Simulation summary

DFT-PBEsol run on YSc2Al3N6 (space group C2) finished: hole mass (harmonic mean over directions) = 0.419 m_e